Computed values

Calculations on the etch step F2(g) → F (on a further Si and a further Si) + F (on a further Si), with the surface's Si-Si parted (the first reaction of F2 near the Si-Ge back bond of (*Ge)SiF3; once the site has reacted with 2 F2; Ge in place of two of the site's Si neighbours) on silicon (100)-(2×1) with a single fluorine on each dimer atom (periodic surface cell, 1.18 nm² in area) with transition-state theory on r²SCAN+rVV10 (remark: this method missed its lab check on barriers; another bond may react more easily; the saddle may be that of another motion) yield a log10(rate/s⁻¹) per free site, from the gas at 1 Torr and 25 °C of 4.6, a log10(rate/s⁻¹) per free site, from the gas at 1 Torr and 250 °C of 4.0, a log10(rate/s⁻¹) per free site, from the gas at 1 Torr and 600 °C of 3.8, a log10 of the first-order rate constant in s⁻¹ for reaction of the adsorbed reactant at 25 °C of 11.3 and a log10 of the first-order rate constant in s⁻¹ for reaction of the adsorbed reactant at 250 °C of 11.6.
With transition-state theory on HSE06-D3(BJ)//r²SCAN+rVV10 with a CCSD(T) cluster correction, we obtain for the etch step (*Ge)2(*GeH)Si(OH) + HBr(g) → (*Ge)2(*GeH)SiBr + H2O(g) (HBr replacing OH) on Si0.5Ge0.5(100) surface with OH on the Si atom and H on the Ge atom of every dimer, on alternating sides of the dimer row (Si site with initial bond lengths Si-O 1.66 Å and Si-Ge 2.39, 2.39, 2.46 Å, breaking the 1.66 Å bond, 1.22 nm² cell) (remark: r2SCAN+rVV10 missed its lab check on barriers; one random arrangement of the alloy) a log10(r/s⁻¹) for barrier crossing per vacant site from the gas at 1 Torr and 25 °C of -6.3, a log10(r/s⁻¹) for barrier crossing per vacant site from the gas at 1 Torr and 250 °C of -2.7, a log10(r/s⁻¹) for barrier crossing per vacant site from the gas at 1 Torr and 600 °C of -0.8, a base-10 logarithm of the first-order rate constant in s⁻¹ for reaction of the adsorbed reactant at 25 °C of -1.9, a base-10 logarithm of the first-order rate constant in s⁻¹ for reaction of the adsorbed reactant at 250 °C of 4.2 and a base-10 logarithm of the first-order rate constant in s⁻¹ for reaction of the adsorbed reactant at 600 °C of 7.4.
With transition-state theory on RPBE//r²SCAN+rVV10, we obtain for the reaction OH* + CF3COOH → O2CCF3* + H2O (surface group's replacement) on amorphous SiO2 with 4.1 OH per nm² (1.45 nm² cell) (remark: not checked against measurements; one patch of a glass that a learned potential made) a log10(rate/s⁻¹) per free site from the gas at 1 Torr, 100 °C of -15.2, a log10(rate/s⁻¹) per free site from the gas at 1 Torr, 200 °C of -12.2, a log10(rate/s⁻¹) per free site from the gas at 1 Torr, 300 °C of -10.2 and a log10(rate/s⁻¹) per free site from the gas at 1 Torr, 400 °C of -8.8.
With transition-state theory on RPBE//r²SCAN+rVV10, we obtain for the reaction Si2H6(g) → SiH3* + SiH3* (dissociative adsorption; the two halves go to facing atoms of two dimer rows) at whichever two nearby dimer atoms give the lowest path (bare Ge and bare Ge) on clean Ge(001)-(2×1) under +1.5% biaxial strain (slab model with a 2.64 nm² lateral cell) (remark: r2SCAN+rVV10 missed its lab check on barriers; a lower path may exist) a log10(rate/s⁻¹) per free site from the gas at 1 Torr, 300 °C of -11.5, a log10(rate/s⁻¹) per free site from the gas at 1 Torr, 400 °C of -9.6 and a log10(rate/s⁻¹) per free site from the gas at 1 Torr, 500 °C of -8.2.